Simulation summary

According to HSE06 hybrid DFT, cobalt digermanide in I4/mmm, No. 139 has a formation energy per atom of 0.42 eV/atom. According to SevenNet-0 (machine-learned potential), CaBeSbH in P3m1 has a cell volume per atom of 17.5 Å^3/atom. According to HSE06+D3(BJ), C6H7N3O3 in P21/c, No. 14 (ε_biax = +1.6% in the (001) plane) has a computed minimum direct band gap of 4.203 eV and a hole effective mass mh* harmonically averaged over directions of 5.382 m_0. According to r2SCAN meta-GGA, EuZnSbF in P4/nmm, No. 129 has a cell volume per atom of 21.2 Å^3/atom. According to DFT (PBEsol), Zr5Al2B3 in R-3m, No. 166 has a cell volume per atom of 17.4 Å^3/atom. According to SevenNet-0+D3(BJ) (machine-learned potential), Sc4Se3Te3 in R-3m (+1.5% biaxial strain in the (0001) plane) has a cell volume per atom of 25.9 Å^3/atom. According to MS-B86bl, Pb2VMo2Se10 in P-3m1, No. 164 has a magnetization M of 0.08 μB/atom. At the rSCAN level, BaSrZr2O6 in Imm2, No. 44 (+2% [100] uniaxial strain) shows an electron effective mass of 0.70 m_0.